Relaxed structures from a DFT study of the aqueous cleavage of the Si-O bond of Si(CH2Cl)(CH3)2-OSiH3 (a cluster model of a silylated oxide or low-k film) by HF with H3O⁺; 3 further explicit waters, its parts already together

They can include metastable forms and fragments. Learned potentials proposed many of the starting structures.

The reactants' complex (3 C, 1 Cl, 1 F, 21 H, 5 O and 2 Si atoms, charge +1, singlet), relaxed in B3LYP-D4 in a continuum of water:
33
pbc="F F F"
C 1.403 3.044 1.132
Si 0.604 1.374 1.033
C 0.328 0.587 2.688
C 1.604 0.194 -0.043
Cl 1.848 0.869 -1.723
O -0.891 1.518 0.266
Si -1.724 2.771 -0.451
F -2.025 -1.255 -2.575
O -0.883 -2.734 0.914
O -2.155 -0.819 -0.069
O 1.022 -3.405 -0.939
O 0.255 -1.765 -2.931
H 2.39 2.951 1.614
H 1.55 3.492 0.137
H 0.794 3.733 1.74
H -0.285 1.245 3.326
H -0.189 -0.38 2.591
H 1.291 0.415 3.197
H 1.097 -0.772 -0.168
H 2.607 0.012 0.367
H -2.074 3.787 0.569
H -0.895 3.391 -1.509
H -2.949 2.181 -1.033
H -0.979 -1.488 -2.748
H -1.599 -1.603 0.372
H -0.447 -2.509 1.751
H -0.155 -2.994 0.294
H -1.681 0.047 0.093
H -2.149 -0.975 -1.067
H 1.027 -4.35 -1.165
H 1.93 -3.208 -0.654
H 0.777 -0.952 -2.787
H 0.556 -2.4 -2.224

The products' complex (3 C, 1 Cl, 1 F, 21 H, 5 O and 2 Si atoms, charge +1, singlet), relaxed in B3LYP-D4 in a continuum of water:
33
pbc="F F F"
C 0.366 1.49 -1.938
Si -1.19 0.502 -1.813
C -2.214 0.457 -3.35
C -0.869 -1.22 -1.122
Cl 0.2 -2.163 -2.263
O 0.082 -0.979 2.32
Si -0.6 -2.423 2.779
F -2.115 1.194 -0.628
O 2.933 -0.777 -0.951
O 1.442 2.338 1.517
O -1.115 1.381 1.981
O 2.321 -0.055 1.441
H 1.023 1.069 -2.715
H 0.139 2.533 -2.211
H 0.912 1.486 -0.983
H -3.153 -0.095 -3.185
H -2.458 1.478 -3.685
H -1.657 -0.043 -4.16
H -0.344 -1.186 -0.159
H -1.79 -1.807 -1.004
H 0.479 -3.429 2.672
H -1.726 -2.776 1.881
H -1.096 -2.346 4.175
H 2.049 0.942 1.442
H -0.462 -0.146 2.248
H -1.705 1.734 2.664
H 3.662 -1.418 -0.943
H 0.497 2.146 1.73
H 1.783 2.845 2.271
H 2.202 -1.231 -1.409
H -1.625 1.396 1.148
H 2.537 -0.353 0.486
H 1.491 -0.544 1.764
